DFT results

r²SCAN run on tetragonal barium rhodium gold germanide (Ba2RhAuGe) (P4/nmm, tetragonal) finished: permittivity at 633 nm (ε1) = -2.3, permittivity at 633 nm (ε2) = 10